First-principles data

The reaction Ta-O + H2 → Ta-H + H-O of one molecule with one Ta-O bond in amorphous phase of Ta₂O₅ (at one 1.98 Å bond picked for a low transition state and for a low product, with the attacked Ta bonded to 5 O, and the leaving O to 2 Ta at an angle of 105° to the bond, in the product) was studied in r2SCAN+rVV10 (remark: a learned potential made the glass; other bonds change too; reducing the cations instead may be far more favourable; the attacked bond doesn't fully break), where its Ta–O distance (attacked atom to leaving atom) equals 2.17 Å, its distance between the attacked Ta and the attacking H of the molecule equals 2.00 Å, its distance of the transferred hydrogen from the incoming molecule's attacking hydrogen equals 2.47 Å and its distance between the leaving-group oxygen and the transferring hydrogen equals 0.97 Å.